Computed values

At the r²SCAN with independent particles and HSE06's gap, where absorption reaches 1 per μm level, monoclinic BiAlO3 in Cm (gap: HSE06, wavelength: 589, thickness: 500) (remark: by direct transitions alone, 0.51 eV above the indirect gap) shows an E(α = 1 μm⁻¹) of 3.69 eV.

At the DFT-PBE level, tetragonal Sr2ScO4 in I4/mmm shows a largest atom-resolved magnetic moment of 0.29 Bohr magnetons, a μ_0M of 0.11 T, an absolute DOS spin polarization at E_F of 99 % and a magnetic energy difference ΔE = E_other − E_FM (lowest-energy other order) of 11 meV per magnetic atom.

At the DFT-r2SCAN level, monoclinic LiPbLuO4 in Cc shows a compression modulus of 106 GPa.

At the HSE06 with spin-orbit coupling level, orthorhombic CuSi4P3 in Amm2 shows a calculated bandgap of 0.20 eV.

According to r²SCAN+rVV10, hexagonal EuHgSn in P6_3mc has an atomic volume of 27.0 Å3/atom.

At the r²SCAN+rVV10 level, monoclinic Be2AsI in C2/m shows a formation energy of -0.27 eV atom⁻¹.

According to DFT-HSE06, orthorhombic MgSeO3 in Pnma has a calculated minimum direct band gap of 5.92 eV.

At the r²SCAN+U level, triclinic Li2Er2Cr4O15 in P1 shows a theoretical density of 3.94 g/cm3.